Simulation summary

PBE0-D3(BJ)/SMD//B3LYP-D4 run on the aqueous cleavage of the Si-O bond of SiF3-OB(OH)2 (a cluster model of borosilicate glass) by water (helped by H3PO4), 3 further explicit waters, etchant at 1 mol/L, associative path (remark: this method missed its lab check) finished: Gibbs energy of the product complex relative to the separated reactants (25 °C) = -1.9 kJ/mol
ωB97M-V/C-PCM//B3LYP-D4 run on hydrolytic scission of the Si–Si bond of the silicon model cluster Si(OH)3-SiH3 in water with F⁻ assistance, with 3 extra explicit water molecules and 1 M etchant, via an associative route (remark: this method missed its lab check) finished: Gibbs energy of the product complex relative to the separated reactants (25 °C) = -110.3 kJ/mol
r2SCAN-D4/SMD//B3LYP-D4 run on aqueous cleavage of the Si-Si bond of Si(SiH3)(CH3)(OH)-SiH3 (a cluster model of silicon with carbon) by HF2⁻, with 3 extra explicit water molecules and 1 M etchant, via an associative route (remark: this method missed its lab check) finished: Gibbs energy of the product complex relative to the separated reactants (25 °C) = -93.7 kJ/mol
ωB97M-V/SMD//B3LYP-D4 run on the aqueous cleavage of the Si-Si bond of Si(OH)3-SiH3 (a cluster model of silicon) by HF, 4 further explicit waters, etchant at 1 mol/L, associative path (remark: this method missed its lab check) finished: Gibbs energy of the product complex relative to the separated reactants (25 °C) = -117.3 kJ/mol
PBE0-D3(BJ)/SMD//B3LYP-D4 run on Si nitride Si-N bond cleavage by H3PO4 + H3O⁺ (Si(NH2)3-NHSiH3 cluster, water as solvent), associative mechanism, 3 additional explicit waters, preformed etchant complex at 1 mol/L (remark: this method missed its lab check) finished: Gibbs energy of the product complex relative to the separated reactants (25 °C) = -135.4 kJ/mol
ωB97M-V/C-PCM//B3LYP-D4 run on Si–O bond-breaking reaction of H3PO4 with the titanium silicate cluster Si(OH)3-OTi(OH)3 in water, with 3 extra explicit water molecules and 1 M etchant, via an associative route (remark: this method missed its lab check; includes the metal's uptake of water; the metal may hold too few waters; forms with a further bridge, which can be much lower, were left out) finished: Gibbs energy of the product complex relative to the separated reactants (25 °C) = 20.9 kJ/mol
ωB97M-V/SMD//B3LYP-D4 run on Al–Sb bond cleavage in Al(OH)2(H2O)-SbH2 (a cluster model of AlSb) by H3PO4 in aqueous solution, with 3 extra explicit water molecules and 1 M etchant, route where the new group first attaches to the metal (remark: this method missed its lab check; includes the metal's uptake of water; the metal may hold too few waters) finished: Gibbs energy of the product complex relative to the separated reactants (25 °C) = -108.1 kJ/mol
DLPNO-CCSD(T)/CBS//B3LYP-D4 plus ωB97M-V/SMD solvation run on the aqueous cleavage of the Si-O bond of Si(OSiH3)(OH)2-OH (a cluster model of SiO2) by HF2⁻, 3 further explicit waters, etchant at 1 mol/L, associative path (remark: this method missed its lab check) finished: Gibbs energy of the product complex relative to the separated reactants (25 °C) = 1.0 kJ/mol
ωB97M-V/SMD//B3LYP-D4 run on the aqueous cleavage of the Si-O bond of Si(OH)3-OH by HF2⁻, 3 further explicit waters, etchant at 1 mol/L, associative path (remark: this method missed its lab check) finished: Gibbs energy of the product complex relative to the separated reactants (25 °C) = -1.3 kJ/mol
r2SCAN-D4/SMD//B3LYP-D4 run on the aqueous cleavage of the Si-O bond of SiF3-OB(OH)2 (a cluster model of borosilicate glass) by H3PO4, 3 further explicit waters, etchant at 1 mol/L, associative path (remark: this method missed its lab check) finished: Gibbs energy of the product complex relative to the separated reactants (25 °C) = 7.6 kJ/mol
ωB97M-V/C-PCM//B3LYP-D4 run on Si-Si bond cleavage in Si(OH)F2-SiH3 (a cluster model of silicon) by HF in aqueous solution, with 3 extra explicit water molecules and 1 M etchant, via an associative route (remark: this method missed its lab check) finished: Gibbs energy of the product complex relative to the separated reactants (25 °C) = -79.7 kJ/mol
ωB97M-V/C-PCM//B3LYP-D4 run on splitting of the silicon model compound Si(SiH3)(OH)2-SiH3 at the Si-Si bond by the OH⁻ anion in water, with 3 extra explicit water molecules and 1 M etchant, via an associative route (remark: this method missed its lab check) finished: Gibbs energy of the product complex relative to the separated reactants (25 °C) = -124.3 kJ/mol
ωB97M-V/C-PCM//B3LYP-D4 run on the aqueous cleavage of the Hf-N bond of Hf(OH)3-NH2 (a cluster model of the oxidised surface of a nitride of Hf) by HF2⁻, 3 further explicit waters, etchant at 1 mol/L, a path on which the metal first binds the new group (remark: this method missed its lab check; includes the metal's uptake of water; the metal may hold too few waters) finished: Gibbs energy of the product complex relative to the separated reactants (25 °C) = -226.3 kJ/mol
LC-ωPBE-D3(BJ)/SMD//B3LYP-D4 run on aqueous cleavage of the Si-O bond of Si(OH)3-OH by two HF, associative mechanism, 3 additional explicit waters, preformed etchant complex at 1 mol/L (remark: this method missed its lab check) finished: Gibbs energy of the product complex relative to the separated reactants (25 °C) = 3.2 kJ/mol
PBE0-D3(BJ)/SMD//B3LYP-D4 run on the aqueous cleavage of the Si-O bond of Si(OH)3-OAl(OH)2(H2O) (a cluster model of a silicate of Al) by HF with H3O⁺, 3 further explicit waters, etchant at 1 mol/L, its parts already together, associative path (remark: this method missed its lab check; includes the metal's uptake of water; the metal may hold too few waters; forms with a further bridge, which can be much lower, were left out) finished: Gibbs energy of the product complex relative to the separated reactants (25 °C) = -29.3 kJ/mol
PBE0-D3(BJ)/SMD//B3LYP-D4 run on aqueous cleavage of the Sn-O bond of Sn(OH)3-OIn(OH)2(H2O) (a cluster model of an oxide of In, Ga, Zn or Sn, such as IGZO or ITO) by HF2⁻, with 3 extra explicit water molecules and 1 M etchant, route where the new group first attaches to the metal (remark: this method missed its lab check; includes the metal's uptake of water; the metal may hold too few waters; forms with a further bridge, which can be much lower, were left out) finished: Gibbs energy of the product complex relative to the separated reactants (25 °C) = -91.5 kJ/mol